First-principles data

TASK gives P on Si's site with added H near the interface of SiO2 on Si(001) (2.7 Å into the Si from interface 1) (remark: one site in one model; a metastable level in HSE06; includes a wider rearrangement of the stack; its depth differs with its charge; the same calculation in HSE06 missed its lab check) an ε(+2/+1) − E_VBM, Si of 0.13 eV.